When monoclinic Sr3Ca3SeTeS4 (C2) (2/2 superlattice) is calculated with DFT-r2SCAN, the average volume per atom is 27 Å³/atom.
When trigonal Cs2MoI6 (cesium molybdenum iodide) (P-3m1) is calculated with MS-PBEl, the magnetization M is 0.2 μB/atom.